Calculated properties

At the r2SCAN meta-GGA level, TiCuSn2 (space group P4/nmm) shows a λ at the reflectance dip of 490 nm and a reflectivity at the dip of 54 %.
According to r2SCAN meta-GGA, HfTiTa14 (space group Cmmm) has a λ at the reflectance dip of 530 nm and a reflectivity at the dip of 35 %.
According to r2SCAN meta-GGA, rhombohedral Sc3MgY3Se8 (space group R-3m) has a λ at the reflectance dip of 570 nm and a reflectivity at the dip of 6 %.
According to r2SCAN meta-GGA, monoclinic Ag6SF5 (space group C2/m) has a λ at the reflectance dip of 460 nm and a reflectivity at the dip of 13 %.